First-principles data

PBE+D3(BJ) gives Ga₂Al₂P₃N in Amm2, orthorhombic (1 + 1 superlattice) (remark: doubtful: it includes the strain energy of another functional's geometry) an E_f of -0.47 eV per atom.

GGA-PBE predicts that LaGdGe2Sn2 in Pmm2 (2 + 2 superlattice) has a calculated band-gap energy of 0.00 eV.

LDA gives Sc2InN3 in Immm an electron band mass of 0.41 m0.

LDA predicts that Ge4SSe3 in Pm has a hole effective mass mh* harmonically averaged over directions of 0.528 m0.

PW91 gives Hf2GeSiS2 in P-4m2 (remark: doubtful: it includes the strain energy of another functional's geometry) an E_f of -1.09 eV per atom.

r²SCAN gives Mo₄WTa in Cmmm, orthorhombic (1 + 1 superlattice) a density ρ of 12.93 g/cm³, a mean nearest-neighbour (NN) spacing of 2.721 Å, a cell parameter a of 3.175 Å, a cell parameter along the b axis of 4.514 Å, a unit-cell parameter c of 13.42 Å and an average distance from W to its 8 nearest neighbors of 2.743 Å.

rev-vdW-DF2 predicts that a 2D slab of GeBi₂Te₄ (two layers, parallel, Te over Bi) has a bilayer binding energy of 0.294 J/m2.

GGA-PBE gives GaSbAl2N2As2 in P3m1 (1 + 1 superlattice) a DOS near EF (about ±0.4 eV) of 0.133 states/eV per atom.